Calculated properties

When a free-standing (100) slab of tetragonal (P42/nmc) ZrO2 with 8 cation layers (indexed on a 3.6 × 3.6 × 5.2 Å cell, with 3 × (O added as a peroxide) on each face per 37 Å² cell) is calculated with r²SCAN+rVV10 (remark: not checked against measurements; it may have no barrier to the lower form; only metastable), the change from the bulk in the spacing between cation layers 1 and 2 (counted from the face with the higher vacuum level) is -6.5 %, the change from the bulk in the spacing between cation layers 2 and 3 (counted from the face with the higher vacuum level) is 3.6 %, the change from the bulk in the spacing between cation layers 3 and 4 (counted from the face with the higher vacuum level) is -0.4 %, the change from the bulk in the spacing between cation layers 4 and 5 (counted from the face with the higher vacuum level) is -0.6 %, the change from the bulk in the spacing between cation layers 5 and 6 (counted from the face with the higher vacuum level) is 1.1 % and the change from the bulk in the spacing between cation layers 6 and 7 (counted from the face with the higher vacuum level) is 1.9 %.